First-principles data

formula  symmetry  system  functional  remark  result
Co3Ni3PdZn  P4mm  -1.5% biaxial strain in the (110) plane  GGA-PBEsol  -  cell volume per atom 11.1 Å^3/atom
CdHgSTe  P3m1, #156  (0001) plane strained biaxially by -0.5%  GGA-PBEsol  -  ε⊥ (normal to the (0001) plane) 0.404 %
MgZnCl4  -  sheet  PW91  doubtful: it includes the strain energy of another functional's geometry  ΔHf -1.55 eV/atom
orthorhombic perovskite YGaO₃  -  -  r2SCAN+rVV10  -  cell volume per atom 10.9 Å^3/atom